Task: estimate the PET-MAD-S 1.6 (machine-learned potential) result for MgGa2Te4 (space group P-42m).
Answer: formation energy per atom -0.60 eV atom⁻¹

Task: estimate the optPBE-vdW result for Y3In4Al2 (space group #12).
Answer: formation energy per atom -0.43 eV atom⁻¹

Task: estimate the MACE-MPA-0 (machine-learned potential) result for VMoPt4 (space group #47).
Answer: formation energy per atom -0.45 eV atom⁻¹

Q: What does rVV10 give for CdTeMoO6 (space group #18)?
A: The formation energy per atom is -1.66 eV atom⁻¹.

Q: What does SevenNet-0 (machine-learned potential) give for CaPdO3 (space group #194)?
A: The formation energy per atom is -1.24 eV atom⁻¹.

Task: estimate the HSE result for TaCo4Au (space group #216) (spins ferromagnetic) (remark: doubtful: it includes the strain energy of another functional's geometry).
Answer: formation energy per atom -0.04 eV atom⁻¹

Task: estimate the r²SCAN result for Co3Ni3Cu (space group Cm).
Answer: formation energy per atom 0.04 eV atom⁻¹

Q: What does HSE give for CsTlAg2Br4 (space group I222)?
A: The formation energy per atom is -1.00 eV atom⁻¹.

Q: What does r²SCAN give for Li2KICl2 (space group #121)?
A: The formation energy per atom is -1.92 eV atom⁻¹.

Q: What does SCAN give for AlSbSSe3 (space group #1) (remark: doubtful: it includes the strain energy of another functional's geometry)?
A: The formation energy per atom is -0.45 eV atom⁻¹.

Q: What does r²SCAN give for calcium metatantalate (space group #12)?
A: The formation energy per atom is -3.27 eV atom⁻¹.

Task: estimate the HSE result for BaCF (space group #12).
Answer: formation energy per atom -2.04 eV atom⁻¹